compound	symmetry	case	functional	result
Sr₂C₃ (strontium carbide)	C2/m	(11-1)-oriented surface	r²SCAN+rVV10	E_vac − E_VBM 2.7 eV
Ni₄Zn₂AlGe (nickel zinc aluminum germanide)	I4/mmm	(321)-oriented surface, ISPIN = 1	r²SCAN	surface energy 1.6 J m⁻²
Co₃B₂O₆	Pnnm	-	r²SCAN+U	calculated electronic band gap 3.2 eV
W5Ni2Rh2Ir7	Pm	(20-3) surface, no spin	r²SCAN	surface energy 3.0 J m⁻²